DFT results

formula & symmetry & case & method & remark & result \\
\hline
hexagonal VNbLi$_{2}$Se$_{4}$ & P$\bar{6}$m2, hexagonal & - & r2SCAN & - & Voigt–Reuss–Hill shear modulus 49.77 GPa; E$_{VRH}$ 120.9 GPa; single-crystal elastic constant C11 157.5 GPa; single-crystal elastic constant C12 42.29 GPa; single-crystal elastic constant C13 32.74 GPa \\
tetragonal FeVSrP$_{2}$ & I$\bar{4}$m2, tetragonal & - & r2SCAN & doubtful & ΔH$_{f}$ -0.9 eV/atom \\
trigonal Sn$_{2}$ScN$_{3}$ & P$\bar{3}$m1, trigonal & - & rMS-RPBEl & - & density of states within about 0.2 eV of the Fermi energy 0.140 states/eV per atom \\
triclinic C$_{3}$H$_{5}$N$_{9}$ & P$\bar{1}$, triclinic & biaxial ε$_{∥}$ = -3%, (001) plane & r2SCAN+D3(BJ)-ATM & - & CBM effective mass 2.29 m_e \\
Sn4Se5 & I4/m & +1.5% shear strain between [100] and [001] & r2SCAN & - & density of states within about 0.2 eV of the Fermi energy 0.460 states/eV per atom; elastic strain energy 0.240 meV/atom; shear stress 0.193 GPa \\
tetragonal Sn$_{8}$InTlZn$_{6}$Ba$_{4}$ & I$\bar{4}$2m, tetragonal & - & PBEsol & - & atomic volume 26 Å3/atom \\
cubic Ru$_{3}$V & Pm$\bar{3}$m, cubic & in the VCo$_{3}$ lattice & rSCAN & - & density of states within about 0.2 eV of the Fermi energy 0.771 states/eV per atom; ⟨v$_{F}$⟩ 6.439 10⁵ m/s \\
rhombohedral ordered CoPSe$_{0.75}$S$_{0.25}$ & R3, rhombohedral & biaxial ε$_{∥}$ = +3%, (11$\bar{2}$0) plane & PET-OMAD-S (machine-learned potential) & - & atomic volume 14 Å3/atom \\
tetragonal Hg$_{4}$PbS$_{5}$ & I$\bar{4}$m2, tetragonal & - & PET-OMat-S (machine-learned potential) & without LO-TO splitting & highest Γ-point phonon frequency 247 cm⁻¹ \\
orthorhombic Co$_{4}$Ir$_{2}$MoNb & Cmmm, orthorhombic & - & r2SCAN & - & net magnetization 0.3 μB per atom \\
SrYLuF8 & C2/m & - & r2SCANh & doubtful: the cells may differ in a second way, such as a distortion that only some of them made, so their differences needn't come from the stated change & calculated VBM–CBM gap 8.9 eV \\
C2H9N4Te4P & Cc & - & HISS & doubtful & CBM effective mass 1.06 m_e \\
C2HgN2S2 & Cmce & - & G0W0+BSE & - & binding energy of the lowest Q = 0 exciton 0.463 eV; index of refraction n at a wavelength of 589 nm accounting for electron-hole attraction 2.295 \\
orthorhombic POI$_{3}$ & Pmn2$_{1}$, orthorhombic & +1.5% axial strain along [001] at fixed cross-section & DD-RSH-CAM & doubtful: the differences between the cells may be largely numerical noise or rounding & calculated smallest direct gap 4.540 eV \\
tetragonal Ir$_{4}$FeSr$_{2}$Ge$_{3}$ & P$\bar{4}$m2, tetragonal & in the Ca$_{2}$FeIr$_{4}$Ge$_{3}$ lattice & PBEsol & - & density of states within about 0.2 eV of the Fermi energy 0.604 states/eV per atom; near-E$_{F}$ spin polarization -32.59 %; largest atomic spin magnetic moment 2.659 μ_B \\
tetragonal SnPb$_{4}$Se$_{3}$Te$_{2}$ & I4mm, tetragonal & biaxial ε$_{∥}$ = -1%, (001) plane & HSE06 & - & calculated VBM–CBM gap 0.6 eV \\